According to DFT-r2SCAN, RbCdBiBr6 (P312, #149) has an average volume per atom of 38.8 Å³ per atom.